First-principles data

- SiO₂ film on the Si(001) substrate, O vacancy (charge 0; 5.3 Å into the amorphous SiO2 from the interface; nearest its centre are Si at 1.4 Å, Si at 1.4 Å and O at 2.1 Å) in a stack: PBEsol on HSE06 geometries (remark: atoms' shifts narrowly missed their lab check; one small model of the interface) initial-state contribution to the defect-induced Si 2p binding-energy shift ΔEB, averaged over 2 atoms at a distance of 1.4 Å from the defect center -0.28 eV, initial-state O 1s XPS shift produced by the defect at a single atomic site 2.1 Å from its center 0.05 eV, initial-state O 1s XPS shift produced by the defect at a single atomic site 2.3 Å from its center 0.00 eV, initial-state contribution to the defect-induced O 1s binding-energy shift ΔEB, averaged over 2 atoms at a distance of 2.5 Å from the defect center 0.00 eV, initial-state contribution to the defect-induced O 1s binding-energy shift ΔEB, averaged over 2 atoms at a distance of 2.7 Å from the defect center -0.10 eV, initial-state O 1s XPS shift produced by the defect at a single atomic site 3.0 Å from its center 0.08 eV